DFT results

1. (101) Rh3Si surface (space group I4/mcm, no. 140), 8.6 Å thin film: r2SCAN WF 4.87 eV
2. Li4Nb4S7O (space group Cm, no. 8): SOGGA (remark: doubtful: it includes the strain energy of another functional's geometry) energy relative to the composition-weighted average of LiNbO2 and LiNbS2 in their P63/mmc forms 54.21 meV per atom
3. Ga5AlAs2Sb4 (space group Pmm2, no. 25), Bi-for-Sb substitution (site 4 of 4), substitution level 1/8: vdW-DF (remark: doubtful: it includes the strain energy of another functional's geometry) substitution energy 0.52 eV
4. Ru5Pt2 (space group Immm), (010) surface, 9.5 Å film: r2SCAN+SOC WF 5.05 eV
5. epsilon-FeSi (space group P213, no. 198), Ti-for-Fe substitution, doped with 6.25% titanium: HLE17 (remark: doubtful) cell spin magnetic moment 11.98 Bohr magnetons, highest spin moment of any atom 1.870 Bohr magnetons
6. Al5P3As2, film with its surfaces parallel to the (010) planes, ~8 Å thick ({110} of the parent cubic lattice): PBEsol conduction band minimum below the vacuum level 4.43 eV
7. Ti3Al (space group P63/mmc, no. 194), Ag-for-Al substitution, substitution level 1/6: optB88-vdW (remark: doubtful: it includes the strain energy of another functional's geometry) substitution energy 1.53 eV
8. Hf2TiS4Se2 (space group P-3m1, no. 164), Bi-for-Se substitution, substitution level 1/8: HSE06+D3(BJ) computed HOMO-LUMO gap 0.000 eV
9. BaPd2Sb2 (space group P4/nmm, no. 129), Pb-for-Sb substitution (4-fold site), substitution level 1/12: r2SCAN+SOC (remark: doubtful: it includes the strain energy of another functional's geometry) substitution energy 0.45 eV
10. SrCuP (space group P-6m2, no. 187), Rb-for-Sr substitution, substitution level 1/8: r2SCAN electronic density of states near the Fermi level (within about 0.4 eV) 0.162 states/eV per atom
11. TaMo3S6Se2 (space group P-6m2, no. 187), Cl-for-S substitution (site 3 of 3), substitution level 1/18: r2SCAN+D3(BJ) lattice parameter a 3.246 Å, lattice parameter c 24.82 Å, mean distance between the dopant and its 3 nearest neighbours 2.514 Å, ΔV_atom/V_atom -0.028 %
12. Ti5In (space group P-62m, no. 189): rev-vdW-DF2 electronic density of states near the Fermi level (within about 0.2 eV) 0.956 states/eV per atom